First-principles data

## otherwise clean Si(001)-2×1, with one P atom in the nearest like top site that isn't bonded to the site, reaction H* + H* → H2(g) (recombinative desorption) at neighbouring atoms of two dimers in one row (Si-H and Si-H), 2.36 nm² cell
r2SCAN+rVV10 results
remark: not checked against measurements; a bare dimer is flat rather than buckled in some state
reaction energy ΔE_r to the isolated products: 2.03 eV
reaction energy ΔE before by-product desorption, products adsorbed: 2.13 eV

## reaction ring-C6* → chain-C6* on Al/Sc-terminated Al3Sc(111), chain-C6: a chain of bare carbon atoms, ring-C6: a ring of bare carbon atoms
optB88-vdW//rev-vdW-DF2 results
remark: not checked against measurements
surface reaction energy ΔE, each adsorbate in its own cell: 0.72 eV

## MoOCl4* + SiI3* → MoOCl3* + SiClI3* step on the (110) surface of Mo3Si with Si termination
rev-vdW-DF2 results
remark: this method puts whole depositions too far uphill
surface reaction energy ΔE, each adsorbate in its own cell: -0.23 eV

## amorphous SiO2 with 4.1 OH per nm², reaction O-H* + Hf(NMe2)4 → O-Hf(NMe2)3* + HNMe2 (Hf(NMe2)4 = tetrakis(dimethylamido)hafnium) at a full inhibitor layer of pivalic acid (bound by tBuCOOH + OH* → C5H9O2* + H2O; 2.8 per nm²), less one molecule per cell,, 1.45 nm² cell
r2SCAN+rVV10 results
remark: not checked against measurements; one patch of a glass that a learned potential made; the slab has a lower form
reaction energy from the separated reactants to the adsorbed products: -2.07 eV
E(separated products) − E(separated reactants): -1.31 eV